Relaxed structures from a DFT study of these cases:
- an N vacancy with added 2 H near the interface of Si3N4 on the polar faces of GaN
- an N vacancy near the interface of Si3N4 on the polar faces of GaN

They can include metastable forms and reference structures, such as a clean host or a free molecule. Learned potentials proposed many of the starting structures, and made any amorphous part.

A periodic cell (Ga75H23N145Si50, charge -1), relaxed in r2SCAN:
293
Lattice="11.4786 0 0 -0.4415 11.4701 0 -0.2932 -0.2245 23.9293" pbc="T T T"
H 7.231 10.294 0.018
N 10.165 1.221 0.437
N 0.034 6.62 0.543
N 9.185 4.393 0.681
N 1.683 0.419 0.828
N 6.991 1.948 0.773
N 3.835 2.705 0.836
N 0.763 3.553 0.833
N 6.128 4.97 0.758
N 3.05 5.767 0.844
N 2.164 8.847 0.826
N 10.54 9.624 0.775
N 4.298 11.085 0.783
N 8.302 7.344 0.915
N 5.259 8.072 0.876
N 7.417 10.394 1.004
Ga 8.736 2.48 1.24
Ga 10.133 7.83 1.342
Ga 9.233 10.958 1.313
Ga 6.528 0.261 1.446
Ga 0.404 1.666 1.359
Ga 5.691 3.153 1.394
Ga 10.954 4.865 1.413
Ga 7.844 5.548 1.449
Ga 4.743 6.255 1.4
Ga 1.783 7.021 1.367
Ga 0.84 10.171 1.389
Ga 3.365 0.891 1.455
Ga 2.582 4.08 1.462
Ga 6.994 8.603 1.545
Ga 3.912 9.329 1.49
N 8.795 2.473 3.243
N 0.355 1.725 3.331
N 5.646 3.23 3.345
N 10.973 4.819 3.324
N 1.687 7.077 3.345
N 10.104 7.83 3.296
N 9.219 10.916 3.288
N 6.529 0.173 3.392
N 3.465 0.927 3.399
N 2.565 3.99 3.397
N 7.869 5.525 3.361
N 4.801 6.308 3.361
N 6.997 8.595 3.443
N 3.904 9.348 3.405
N 0.811 10.105 3.359
Ga 7.011 1.972 3.946
Ga 9.217 4.237 3.947
Ga 1.675 0.43 3.996
Ga 10.091 1.213 3.988
Ga 3.889 2.715 4.018
Ga 0.801 3.493 3.999
Ga 6.08 5.007 3.982
Ga 3.014 5.794 3.984
Ga -0.058 6.588 4.016
Ga 8.347 7.317 3.996
Ga 2.119 8.845 4.029
Ga 10.527 9.625 3.981
Ga 7.455 10.404 4.006
Ga 5.228 8.069 4.05
Ga 4.339 11.139 4.056
N 10.095 1.193 5.945
N 7.006 1.953 5.904
N 0.806 3.49 5.949
N 9.233 4.225 5.875
N 6.069 4.996 5.903
N 3.002 5.791 5.94
N 8.335 7.306 5.919
N 10.522 9.616 5.935
N 1.676 0.431 5.962
N 3.877 2.714 5.958
N -0.077 6.566 5.955
N 5.23 8.079 5.976
N 2.128 8.854 5.975
N 7.456 10.381 5.952
N 4.337 11.135 5.994
Ga 7.867 5.489 6.459
Ga 6.561 0.174 6.597
Ga 3.437 0.938 6.622
Ga 0.374 1.714 6.631
Ga 8.759 2.463 6.567
Ga 5.658 3.201 6.552
Ga 2.57 4.008 6.604
Ga 10.973 4.773 6.581
Ga 4.77 6.288 6.577
Ga 1.694 7.067 6.611
Ga 10.074 7.845 6.614
Ga 7.017 8.582 6.587
Ga 3.899 9.343 6.624
Ga 0.799 10.124 6.634
Ga 9.215 10.884 6.619
N 7.834 5.405 8.327
N 6.55 0.152 8.549
N 8.754 2.444 8.513
N 5.629 3.151 8.485
N 10.983 4.786 8.532
N 4.769 6.286 8.512
N 10.064 7.878 8.549
N 7.032 8.579 8.516
N 3.432 0.933 8.572
N 0.388 1.723 8.603
N 2.57 4.014 8.562
N 1.692 7.075 8.553
N 3.907 9.325 8.561
N 0.812 10.126 8.6
N 9.223 10.891 8.573
Ga 6.073 4.947 9.033
Ga 9.191 4.256 9.063
Ga 10.083 1.21 9.202
Ga 6.985 1.942 9.171
Ga 3.873 2.721 9.209
Ga 3.011 5.803 9.213
Ga -0.097 6.611 9.171
Ga 8.299 7.201 9.209
Ga 5.284 8.059 9.165
Ga 2.141 8.844 9.234
Ga 7.453 10.352 9.197
Ga 4.321 11.118 9.176
Ga 1.697 0.426 9.294
Ga 0.82 3.522 9.251
Ga 10.535 9.645 9.301
N 9.165 4.359 11.014
N 6.026 4.887 10.965
N 10.057 1.304 11.141
N 6.981 1.952 11.143
Ga 7.798 5.768 11.104
N -0.151 6.723 11.093
N 5.379 8.063 11.099
N 7.444 10.433 11.148
N 4.279 11.091 11.113
N 3.853 2.745 11.166
N 3.014 5.85 11.164
N 2.185 8.844 11.192
N 1.726 0.463 11.279
N 0.804 3.589 11.251
N 10.621 9.841 11.33
Ga 10.9 4.937 11.644
Ga 6.485 0.139 11.709
Ga 8.738 2.609 11.699
Ga 5.638 3.196 11.726
Ga 4.875 6.261 11.678
Ga 4.006 9.255 11.731
Ga 0.348 1.754 11.85
Ga 1.632 7.081 11.816
Ga 9.88 8.07 11.762
Ga 7.303 8.53 11.771
Ga 9.142 11.04 11.836
Ga 3.497 0.963 11.86
Ga 2.604 4.093 11.912
Ga 0.963 10.128 12.009
H 7.249 6.767 12.153
H 0.206 1.569 13.39
N 6.098 -0.028 13.547
H 3.827 1.132 13.454
N 8.888 2.993 13.57
N 10.746 5.234 13.604
N 5.16 6.094 13.606
N 10.04 7.873 13.693
N 7.019 8.412 13.735
N 5.58 3.13 13.845
N 2.982 4.319 13.798
N 1.416 7.121 13.76
N 4.079 8.66 13.756
N 9.021 0.017 13.943
H 7.113 5.687 13.927
H 6.569 3.328 14.038
H -0.058 4.554 13.994
N 8.112 5.878 13.985
N 1.605 9.815 13.978
H 4.275 9.61 14.112
Si 9.158 4.582 14.157
Si 5.535 7.653 14.22
Si 4.591 4.656 14.346
Si -0.204 6.86 14.288
Si 8.461 7.571 14.261
H 0.47 2.675 14.442
Si 2.405 8.33 14.49
H 9.324 10.983 14.468
Si 5.575 1.31 14.551
Si 6.955 11.156 14.616
Si 8.817 1.722 14.716
N 0.574 3.417 15.142
N 7.236 1.37 15.272
Si 2.198 3.928 15.258
Si 0.918 10.588 15.265
N 1.522 0.802 15.502
N 10.693 10.615 15.702
N 3.372 2.742 15.841
N 9.24 4.273 15.815
N 4.646 0.452 15.912
N 10.117 1.822 15.893
N 5.722 7.65 15.943
N 8.533 7.998 15.947
N -0.368 6.791 16.048
N 6.58 10.202 15.964
N 4.73 4.83 16.086
Si 10.661 3.431 16.197
N 2.828 8.044 16.188
Si -0.099 0.782 16.273
Si 3.019 1.179 16.275
H 9.097 5.084 16.401
N 1.976 5.263 16.404
Si 7.049 8.628 16.475
Si 9.85 7.611 16.949
Si 4.397 7.931 16.924
N 1.324 10.046 16.918
Si 5.27 10.879 16.937
Si 4.549 3.335 16.973
H 6.423 2.047 17.06
Si 3.472 5.395 17.205
Si 0.524 5.746 17.17
Si -0.327 10.2 17.326
N -0.358 4.192 17.637
Si 2.533 9.168 17.62
N 4.264 9.579 17.561
N 5.703 2.355 17.72
H 6.836 6.054 17.843
N 2.595 1.359 17.924
N -0.133 0.32 18.012
N 10.374 8.917 18.001
N 9.422 6.44 18.114
N 4.083 6.694 18.118
N 6.87 0.13 18.199
N 3.515 4 18.198
N 7.088 8.778 18.187
H 2.055 0.615 18.34
N 0.628 6.731 18.614
H 8.751 2.139 18.654
Si 7.946 5.997 18.806
Si 2.684 2.732 18.932
Si 7.381 10.366 18.907
N 9.651 2.204 19.124
Si 10.078 3.884 19.058
Si 5.923 1.278 19.16
N 8.369 4.427 19.343
Si 10.372 0.684 19.423
Si 10.587 6.508 19.399
N 2.115 8.847 19.356
N 8.994 10.67 19.525
Si 6.514 8.129 19.74
Si 10.135 9.3 19.686
Si 4.292 6.274 19.838
N 4.986 -0.07 19.962
N 1.316 3.025 19.97
Si 1.624 7.261 19.961
N 3.829 2.295 20.114
N 10.939 4.969 20.093
N 5.442 4.9 20.175
N 2.586 5.854 20.292
N 7.511 6.861 20.261
N 9.917 7.768 20.346
N 4.907 7.921 20.294
N 6.649 9.757 20.342
N 6.411 2.475 20.375
Si 7.126 4.038 20.439
N 2.153 0.315 20.507
Si 1.139 4.647 20.622
Si 1.73 10.06 20.604
N -0.013 9.885 20.656
Si 3.785 0.739 20.797
Si 4.905 3.365 20.757
Si 4.791 9.737 20.818
N 10.999 0.937 21.137
Si 1.14 1.594 21.053
H -0.366 10.707 21.162
Si 8.705 7.369 21.486
H 0.189 8.226 21.546
N 0.722 7.357 21.58
N 3.146 9.871 21.693
Si 7.268 10.095 21.935
N 8.369 0.285 22.151
N 7.369 4.299 22.177
N 0.783 4.819 22.33
N 8.214 8.744 22.334
N 4.517 3.633 22.412
N 9.554 6.018 22.37
N 5.536 10.148 22.421
H 7.574 0.821 22.522
N 4.083 0.936 22.474
Si 9.812 1.253 22.503
N 1.681 2.293 22.537
N 10.126 3.028 22.519
H 5.5 6.116 22.564
Si -0.154 6.227 22.658
Si 8.974 4.388 22.84
Si 5.789 4.717 22.942
Si 3.429 2.4 23.047
Si 0.385 3.342 23.044
Si 4.053 10.825 22.968
H 1.928 8.62 23.734
H 10.178 9.387 23.683
H 7.955 7.274 23.835
H 5 7.907 23.786

A periodic cell (Ga75H23N145Si50, net moment 1 μB), relaxed in r2SCAN:
293
Lattice="11.4786 0 0 -0.4415 11.4701 0 -0.2932 -0.2245 23.9293" pbc="T T T"
H 7.246 10.287 0.021
N 10.159 1.223 0.441
N 0.032 6.622 0.542
N 9.18 4.396 0.683
N 1.686 0.425 0.836
N 6.991 1.954 0.792
N 3.835 2.706 0.839
N 0.761 3.558 0.834
N 6.129 4.972 0.765
N 2.17 8.849 0.827
N 10.539 9.628 0.78
N 4.301 11.083 0.783
N 3.057 5.768 0.858
N 8.303 7.347 0.926
N 5.265 8.071 0.892
N 7.417 10.394 1.01
Ga 8.736 2.489 1.248
Ga 10.134 7.832 1.345
Ga 9.231 10.964 1.315
Ga 6.529 0.263 1.448
Ga 0.403 1.67 1.356
Ga 5.69 3.16 1.404
Ga 10.949 4.866 1.414
Ga 4.75 6.255 1.412
Ga 1.786 7.022 1.361
Ga 0.843 10.175 1.382
Ga 3.371 0.893 1.455
Ga 2.582 4.08 1.463
Ga 7.844 5.552 1.458
Ga 3.918 9.329 1.494
Ga 6.998 8.606 1.559
N 0.357 1.731 3.334
N 8.797 2.49 3.262
N 10.97 4.821 3.331
N 1.698 7.082 3.345
N 10.109 7.837 3.306
N 9.22 10.928 3.294
N 6.536 0.182 3.402
N 3.475 0.936 3.404
N 5.654 3.246 3.363
N 2.571 3.995 3.405
N 7.875 5.537 3.377
N 4.815 6.311 3.382
N 3.915 9.352 3.414
N 0.82 10.113 3.355
N 7.005 8.601 3.462
Ga 1.682 0.44 3.986
Ga 10.093 1.226 3.989
Ga 7.014 1.983 3.956
Ga 3.9 2.724 4.024
Ga 0.804 3.5 3.995
Ga 9.215 4.253 3.97
Ga 6.098 5.017 4.01
Ga 3.026 5.799 3.983
Ga -0.046 6.59 4.005
Ga 8.354 7.324 4.011
Ga 2.125 8.852 4.021
Ga 10.535 9.64 3.967
Ga 7.459 10.413 4.012
Ga 5.236 8.073 4.065
Ga 4.346 11.146 4.056
N 7.009 1.97 5.927
N 9.223 4.254 5.916
N 6.105 5.015 5.947
N 3.026 5.797 5.948
N -0.055 6.566 5.948
N 10.535 9.644 5.923
N 1.689 0.447 5.958
N 10.095 1.21 5.954
N 3.898 2.73 5.973
N 0.811 3.5 5.951
N 8.352 7.325 5.951
N 5.242 8.084 6.003
N 2.138 8.866 5.971
N 7.459 10.392 5.969
N 4.346 11.146 6
Ga 7.882 5.524 6.53
Ga 6.564 0.191 6.6
Ga 3.447 0.953 6.617
Ga 0.382 1.722 6.621
Ga 8.764 2.479 6.581
Ga 5.671 3.226 6.582
Ga 2.577 4.015 6.597
Ga 10.98 4.779 6.585
Ga 4.788 6.288 6.602
Ga 1.715 7.076 6.594
Ga 10.118 7.868 6.573
Ga 7.024 8.599 6.601
Ga 3.904 9.357 6.618
Ga 0.814 10.141 6.62
Ga 9.222 10.899 6.612
N 7.862 5.506 8.447
N 8.756 2.48 8.535
N 5.655 3.209 8.531
N 10.987 4.79 8.542
N 1.725 7.083 8.538
N 10.145 7.908 8.513
N 6.554 0.171 8.561
N 3.448 0.953 8.571
N 0.39 1.725 8.596
N 2.574 4.015 8.558
N 4.792 6.279 8.552
N 7.041 8.584 8.567
N 3.91 9.34 8.56
N 0.829 10.147 8.592
N 9.222 10.902 8.575
Ga 9.196 4.288 9.113
Ga 6.116 4.987 9.142
Ga -0.051 6.604 9.136
Ga 8.396 7.268 9.121
Ga 10.087 1.223 9.192
Ga 6.988 1.963 9.181
Ga 3.886 2.737 9.21
Ga 0.827 3.515 9.239
Ga 3.015 5.795 9.2
Ga 5.258 8.066 9.157
Ga 2.143 8.855 9.224
Ga 7.456 10.379 9.2
Ga 4.321 11.131 9.176
Ga 1.71 0.442 9.283
Ga 10.556 9.679 9.286
H 7.687 6.822 10.71
N 9.16 4.36 11.044
N 10.054 1.268 11.131
N 6.036 4.903 11.097
N 2.993 5.809 11.149
N -0.068 6.666 11.061
N 5.256 8.051 11.098
N 4.269 11.096 11.116
N 6.975 1.964 11.153
N 3.85 2.743 11.166
N 0.8 3.552 11.236
N 2.148 8.843 11.186
N 7.418 10.435 11.164
N 1.723 0.46 11.267
N 10.62 9.843 11.33
H 8.566 8.21 11.482
Ga 10.93 4.899 11.64
Ga 6.462 0.171 11.718
Ga 8.754 2.571 11.69
Ga 7.737 5.53 11.705
Ga 4.785 6.247 11.711
Ga 0.341 1.731 11.849
Ga 5.611 3.17 11.78
Ga 1.677 7.062 11.825
Ga 10.177 8.019 11.751
Ga 6.966 8.655 11.794
Ga 3.93 9.286 11.758
Ga 3.482 0.967 11.865
Ga 2.581 4.059 11.922
Ga 9.13 11.027 11.869
Ga 0.964 10.149 12.022
H 0.195 1.535 13.386
N 6.091 -0.024 13.55
H 3.787 1.12 13.452
N 8.923 2.966 13.543
N 10.793 5.213 13.576
N 8.102 5.814 13.565
N 5.023 6.089 13.607
N 10.019 7.845 13.644
N 1.406 7.132 13.748
N 6.961 8.304 13.654
N 2.94 4.273 13.799
N 4.055 8.672 13.758
N 9.015 0.002 13.933
N 5.558 3.117 13.864
H -0.017 4.543 13.987
N 1.576 9.825 13.971
H 6.535 3.356 14.074
Si 9.15 4.592 14.053
Si 8.41 7.45 14.136
H 4.267 9.61 14.136
Si 5.478 7.596 14.223
Si -0.211 6.841 14.274
H 0.431 2.665 14.444
Si 4.547 4.636 14.357
Si 2.382 8.341 14.494
H 9.317 10.98 14.482
Si 5.567 1.309 14.569
Si 6.95 11.17 14.623
Si 8.813 1.722 14.704
N 0.535 3.405 15.144
N 7.235 1.371 15.271
Si 2.163 3.899 15.267
Si 0.883 10.601 15.257
N 1.502 0.809 15.506
N 9.189 4.354 15.723
N 10.656 10.645 15.678
N 3.354 2.729 15.848
N 4.638 0.442 15.907
N 10.076 1.845 15.903
N 5.681 7.633 15.929
N 8.466 7.848 15.854
N 6.58 10.167 15.932
N -0.389 6.784 16.02
N 4.702 4.82 16.088
Si 10.593 3.469 16.16
N 2.794 8.038 16.183
Si -0.123 0.809 16.28
Si 3.005 1.168 16.282
H 9.033 5.138 16.343
N 1.946 5.246 16.401
Si 7.032 8.578 16.442
Si 9.802 7.58 16.901
Si 4.363 7.92 16.921
N 1.278 10.031 16.9
Si 5.261 10.855 16.924
Si 4.528 3.328 16.981
H 6.41 2.045 17.061
Si 3.441 5.381 17.206
Si 0.494 5.744 17.157
Si -0.377 10.199 17.3
N 4.238 9.571 17.543
N 11.053 4.204 17.607
Si 2.498 9.166 17.608
N 5.685 2.346 17.718
H 6.803 6.039 17.839
N 2.583 1.341 17.93
N 10.297 8.911 17.942
N -0.161 0.317 18.002
N 9.39 6.429 18.09
N 4.053 6.683 18.11
N 6.849 0.111 18.176
N 3.489 3.988 18.2
N 7.084 8.757 18.155
H 2.039 0.599 18.345
N 0.599 6.737 18.592
H 8.727 2.129 18.661
Si 7.919 5.983 18.795
Si 2.664 2.719 18.939
Si 7.367 10.35 18.883
N 9.63 2.197 19.126
Si 10.05 3.876 19.05
Si 5.908 1.263 19.153
N 8.345 4.417 19.333
N 2.098 8.84 19.34
Si 10.352 0.678 19.423
Si 10.559 6.501 19.375
N 8.973 10.662 19.507
Si 10.105 9.287 19.648
Si 6.497 8.115 19.722
Si 4.27 6.264 19.832
Si 1.599 7.257 19.946
N 4.971 -0.076 19.954
N 1.288 3.016 19.963
N 3.804 2.289 20.125
N 10.92 4.964 20.075
N 5.421 4.891 20.17
N 2.558 5.848 20.277
N 7.493 6.85 20.25
N 9.894 7.761 20.32
N 4.889 7.912 20.276
N 6.634 9.744 20.319
N 6.394 2.464 20.368
Si 7.108 4.028 20.437
N 2.136 0.308 20.51
Si 1.116 4.642 20.613
N -0.035 9.88 20.603
Si 1.711 10.053 20.589
Si 3.769 0.729 20.799
Si 4.889 3.356 20.758
Si 4.775 9.726 20.807
N 10.982 0.926 21.136
Si 1.123 1.587 21.055
H -0.395 10.694 21.117
Si 8.689 7.362 21.473
H 0.158 8.223 21.525
N 0.699 7.359 21.565
N 3.132 9.866 21.68
Si 7.255 10.086 21.919
N 8.357 0.277 22.148
N 7.359 4.292 22.174
N 0.767 4.819 22.322
N 8.2 8.738 22.322
N 4.513 3.626 22.416
N 9.542 6.017 22.364
N 5.525 10.136 22.407
H 7.558 0.814 22.508
N 4.073 0.928 22.476
Si 9.798 1.249 22.501
N 1.671 2.291 22.536
N 10.117 3.024 22.52
H 5.49 6.111 22.566
Si -0.167 6.229 22.651
Si 8.965 4.386 22.837
Si 5.783 4.713 22.945
Si 3.423 2.395 23.048
Si 0.377 3.342 23.043
Si 4.046 10.817 22.963
H 1.938 8.624 23.735
H 10.174 9.389 23.688
H 7.954 7.277 23.844
H 5.01 7.903 23.802

A periodic cell (Ga75H23N145Si50, charge -2, net moment 1 μB), relaxed in r2SCAN:
293
Lattice="11.4786 0 0 -0.4415 11.4701 0 -0.2932 -0.2245 23.9293" pbc="T T T"
H 7.277 10.264 0.02
N 10.17 1.213 0.43
N 0.041 6.621 0.531
N 9.183 4.394 0.675
N 1.696 0.416 0.827
N 6.995 1.944 0.784
N 3.838 2.7 0.837
N 0.766 3.555 0.829
N 6.137 4.963 0.767
N 2.18 8.842 0.831
N 10.548 9.62 0.783
N 4.306 11.074 0.781
N 3.069 5.762 0.851
N 8.31 7.343 0.924
N 5.275 8.063 0.895
N 7.427 10.383 1.01
Ga 8.742 2.478 1.257
Ga 9.242 10.958 1.33
Ga 0.409 1.661 1.356
Ga 5.698 3.149 1.412
Ga 10.951 4.862 1.419
Ga 4.759 6.249 1.427
Ga 1.793 7.014 1.364
Ga 10.144 7.824 1.355
Ga 0.851 10.168 1.39
Ga 6.541 0.253 1.454
Ga 3.377 0.885 1.462
Ga 2.587 4.077 1.468
Ga 7.854 5.548 1.466
Ga 3.929 9.321 1.504
Ga 7.007 8.598 1.572
N 0.368 1.721 3.331
N 8.804 2.483 3.266
N 10.98 4.811 3.335
N 1.71 7.072 3.345
N 10.12 7.828 3.311
N 9.229 10.915 3.305
N 6.55 0.169 3.406
N 3.487 0.928 3.405
N 5.665 3.237 3.366
N 2.582 3.987 3.405
N 7.886 5.532 3.381
N 4.829 6.303 3.391
N 3.931 9.341 3.421
N 0.832 10.104 3.359
N 7.017 8.591 3.469
Ga 1.693 0.431 3.996
Ga 10.103 1.215 3.995
Ga 7.026 1.971 3.969
Ga 3.911 2.716 4.032
Ga 0.814 3.488 4.002
Ga 9.224 4.244 3.984
Ga 6.114 5.008 4.026
Ga 3.039 5.79 3.995
Ga -0.036 6.581 4.014
Ga 8.367 7.316 4.032
Ga 2.139 8.842 4.029
Ga 10.546 9.628 3.984
Ga 7.47 10.396 4.041
Ga 5.256 8.065 4.09
Ga 4.359 11.137 4.066
N 7.021 1.954 5.934
N 9.239 4.241 5.927
N 10.552 9.627 5.937
N 1.705 0.437 5.963
N 10.111 1.193 5.957
N 3.916 2.721 5.978
N 0.831 3.485 5.955
N 6.128 5.007 5.959
N 3.047 5.786 5.954
N -0.036 6.555 5.953
N 8.372 7.31 5.964
N 5.273 8.076 6.028
N 2.158 8.855 5.974
N 7.469 10.362 5.998
N 4.359 11.137 6.005
Ga 6.578 0.174 6.617
Ga 3.461 0.945 6.629
Ga 0.394 1.708 6.631
Ga 8.78 2.462 6.585
Ga 5.69 3.218 6.594
Ga 2.595 4.005 6.609
Ga 11 4.767 6.589
Ga 7.907 5.52 6.566
Ga 4.809 6.281 6.621
Ga 1.735 7.066 6.601
Ga 10.13 7.85 6.606
Ga 3.924 9.347 6.632
Ga 0.831 10.13 6.629
Ga 9.235 10.882 6.627
Ga 7.062 8.563 6.681
N 8.773 2.447 8.533
N 5.673 3.202 8.539
N 11.018 4.771 8.537
N 7.897 5.484 8.473
N 1.761 7.074 8.538
N 10.181 7.887 8.526
N 6.562 0.155 8.572
N 3.457 0.953 8.583
N 0.402 1.71 8.606
N 2.596 4.007 8.567
N 4.816 6.276 8.564
N 3.926 9.338 8.568
N 0.85 10.142 8.597
N 9.232 10.878 8.585
N 7.099 8.522 8.656
Ga 9.229 4.249 9.11
Ga -0.01 6.586 9.139
Ga 10.1 1.195 9.205
Ga 7.003 1.95 9.188
Ga 3.909 2.735 9.222
Ga 0.849 3.499 9.245
Ga 6.146 4.985 9.151
Ga 3.045 5.789 9.215
Ga 5.277 8.065 9.195
Ga 2.159 8.846 9.233
Ga 7.463 10.35 9.221
Ga 4.329 11.127 9.187
Ga 1.722 0.433 9.298
Ga 10.576 9.654 9.283
Ga 8.505 7.18 9.357
N 9.224 4.28 11.029
N 10.063 1.224 11.145
N 6.119 4.95 11.094
N 0.008 6.622 11.056
H 7.227 7.158 11.14
N 5.131 8.102 11.121
N 4.247 11.12 11.128
N 6.979 1.976 11.157
N 3.888 2.759 11.182
N 0.834 3.523 11.243
N 3.031 5.801 11.16
N 2.113 8.846 11.194
N 7.376 10.47 11.171
N 1.724 0.448 11.296
N 10.599 9.774 11.31
Ga 7.907 5.681 11.536
H 8.514 8.394 11.538
Ga 10.962 4.874 11.621
Ga 10.078 7.887 11.648
Ga 6.445 0.197 11.718
Ga 8.768 2.543 11.693
Ga 4.831 6.264 11.707
Ga 5.663 3.231 11.773
Ga 1.705 7.05 11.828
Ga 6.89 8.674 11.794
Ga 3.866 9.325 11.782
Ga 9.12 10.967 11.842
Ga 3.485 0.99 11.866
Ga 0.339 1.717 11.857
Ga 2.602 4.061 11.919
Ga 0.909 10.118 12.012
H 0.182 1.55 13.399
N 6.065 -0.029 13.548
H 3.866 1.178 13.483
N 8.906 2.968 13.543
N 8.103 5.844 13.493
N 10.785 5.216 13.557
N 5.011 6.108 13.616
N 10.01 7.852 13.602
N 6.933 8.344 13.682
N 2.938 4.275 13.804
N 1.404 7.128 13.755
N 4.029 8.687 13.789
N 8.984 0.011 13.948
N 5.558 3.147 13.864
H -0.029 4.551 13.978
Si 9.123 4.614 14.006
N 1.555 9.823 13.981
H 6.532 3.377 14.092
Si 8.397 7.468 14.096
Si -0.23 6.853 14.239
Si 5.463 7.616 14.227
H 4.24 9.624 14.167
H 0.415 2.679 14.429
Si 4.547 4.651 14.351
Si 5.513 1.313 14.534
Si 2.363 8.343 14.502
H 9.285 10.985 14.486
Si 6.92 11.178 14.62
Si 8.779 1.727 14.699
N 0.524 3.409 15.142
N 7.195 1.38 15.264
Si 2.152 3.903 15.261
Si 0.867 10.609 15.257
N 1.486 0.818 15.507
N 9.169 4.383 15.687
N 10.641 10.657 15.679
N 8.457 7.859 15.836
N 4.612 0.438 15.91
N 10.049 1.859 15.903
N 3.339 2.73 15.853
N 5.663 7.635 15.941
N 6.557 10.176 15.937
N -0.399 6.797 16.002
Si 10.564 3.488 16.132
N 4.691 4.823 16.091
N 2.772 8.041 16.201
Si -0.145 0.825 16.27
Si 2.99 1.168 16.284
H 9.025 5.174 16.3
N 1.935 5.245 16.403
Si 7.019 8.584 16.423
Si 9.79 7.589 16.88
Si 4.348 7.926 16.927
N 1.265 10.048 16.907
Si 5.242 10.86 16.92
H 6.384 2.033 17.038
Si 4.519 3.33 16.974
Si 0.478 5.756 17.137
Si 3.431 5.382 17.205
Si -0.391 10.214 17.297
N 11.026 4.216 17.586
Si 2.482 9.173 17.605
N 4.224 9.576 17.551
N 5.675 2.346 17.71
H 6.791 6.048 17.83
N 2.572 1.342 17.934
N 10.287 8.92 17.933
N -0.177 0.331 17.995
N 9.379 6.443 18.078
N 4.042 6.683 18.113
N 7.079 8.761 18.145
N 6.843 0.116 18.173
N 3.484 3.99 18.2
H 2.023 0.604 18.347
H 8.725 2.133 18.628
N 0.589 6.741 18.58
Si 7.911 5.992 18.782
Si 2.656 2.723 18.937
Si 7.359 10.353 18.873
Si 10.036 3.884 19.032
Si 5.905 1.269 19.145
N 9.613 2.204 19.12
N 8.332 4.425 19.319
N 2.088 8.842 19.338
Si 10.342 0.688 19.416
Si 10.55 6.507 19.361
N 8.965 10.669 19.501
Si 10.096 9.292 19.639
Si 6.491 8.12 19.712
Si 4.261 6.267 19.828
N 4.966 -0.067 19.949
Si 1.588 7.258 19.935
N 1.275 3.019 19.952
N 3.788 2.297 20.133
N 10.908 4.968 20.059
N 5.412 4.895 20.166
N 7.487 6.854 20.241
N 2.547 5.849 20.27
N 9.887 7.765 20.311
N 4.885 7.915 20.271
N 6.627 9.748 20.311
N 6.384 2.472 20.358
Si 7.101 4.036 20.43
N 2.131 0.309 20.508
Si 1.102 4.643 20.605
N -0.043 9.884 20.596
Si 1.704 10.054 20.586
Si 3.764 0.732 20.799
Si 4.881 3.361 20.756
Si 4.77 9.732 20.8
Si 1.117 1.591 21.046
N 10.978 0.931 21.119
H -0.402 10.703 21.104
Si 8.685 7.364 21.467
H 0.15 8.221 21.516
N 0.693 7.358 21.551
N 3.128 9.868 21.673
Si 7.249 10.091 21.912
N 8.353 0.278 22.142
N 7.359 4.293 22.166
N 0.759 4.818 22.311
N 8.193 8.741 22.308
N 4.514 3.624 22.415
N 9.539 6.019 22.354
N 5.519 10.139 22.396
H 7.563 0.811 22.527
N 4.07 0.926 22.473
Si 9.805 1.241 22.505
N 1.671 2.294 22.526
N 10.117 3.023 22.512
H 5.491 6.101 22.566
Si -0.169 6.231 22.65
Si 8.965 4.384 22.835
Si 3.422 2.393 23.049
Si 0.374 3.341 23.041
Si 5.785 4.706 22.952
Si 4.044 10.815 22.965
H 1.948 8.621 23.738
H 10.188 9.388 23.69
H 7.959 7.269 23.844
H 5.021 7.893 23.805
